Calculated properties

| formula | symmetry | method | remark | result | experimental value |
|---|---|---|---|---|---|
| La3Ti4O12 | Pnma | DFT (r2SCAN) | - | formation energy -3.58 eV per atom | - |
| cubic Li2S(111) covered by cubic SrF2(111) | - | r2SCAN+rVV10 | - | work of separation 0.974 J/m²; shortest distance across 1.82 Å; interface dipole 0.178 eV | - |
| hexagonal AlN(10-10) covered by orthorhombic SrSn(010) | - | r2SCAN+rVV10 | this method failed a lab check: work of separation | work of separation 1.58 J/m² | - |
| a-Y0.6Si0.4O1.7 on a 4H-SiC substrate | - | DFT (r2SCAN) | a learned potential made the glass | insulator density 4.06 g/cm³; insulator's optical permittivity 3.13 | - |
| 3C-Ag(100)/tetragonal SnO2(110) interface | - | r2SCAN+rVV10 with HSE06 band edges | this method failed a lab check: a barrier's change between two metals on one substrate | electron barrier -0.230 eV; hole barrier 3.08 eV | Ag on SnO2: Schottky barrier for electrons = 0.65 eV (298 K, photoresponse) |
| cubic CaS(100) covered by orthorhombic NiGe(001) | - | r2SCAN+rVV10 | - | shortest distance across 2.40 Å; interface dipole 1.43 eV | - |
| monoclinic BiSe2(10-1) covered by orthorhombic CaBr2(100) | - | r2SCAN+rVV10 | - | work of separation 0.529 J/m²; shortest distance across 2.90 Å; interface dipole 1.25 eV | - |
| cubic CsBr(110) covered by cubic GaSb(110) | - | r2SCAN+rVV10 | - | work of separation 0.240 J/m²; shortest distance across 3.91 Å; interface dipole 0.298 eV | - |
| cubic NaBr(100)/cubic CrN(100) heterojunction | - | r2SCAN+rVV10 with HSE06 band edges | - | valence offset (film less substrate) -2.77 eV; conduction offset (film less substrate) 0.946 eV | - |
| trigonal V6C5 | - | DFT (r2SCAN) | - | energy given off on taking up solid Mg 0.00 eV per Mg atom; mass that the first step takes up as Mg 0.0 % | - |
| ML WS2 in contact with graphite | - | r2SCAN+rVV10 | - | unrelaxed work of separation 0.342 J/m²; spacing 3.39 Å; work function of the contact 4.32 eV; change of vacuum level on adding the sheet 0.230 eV | - |
| β-SiB3(010) covered by cubic NaBr(100) | - | r2SCAN+rVV10 | - | work of separation 0.430 J/m²; shortest distance across 2.46 Å; interface dipole -0.853 eV | - |
| Ti3P | P42/n, tetragonal | DFT (r2SCAN) | - | formation energy -0.93 eV per atom | - |
| orthorhombic K2PtS2(001) covered by cubic KCl(100) | - | r2SCAN+rVV10 | - | work of separation 0.307 J/m²; shortest distance across 2.99 Å; interface dipole 1.13 eV | - |
| cubic CaS(100) covered by cubic BaMoO3(100) | - | r2SCAN+rVV10 | this method failed a lab check: work of separation | work of separation 1.95 J/m² | - |
| hexagonal AlN(11-20) covered by cubic LaCd(111) | - | r2SCAN+rVV10 | this method failed a lab check: work of separation | work of separation 1.90 J/m² | - |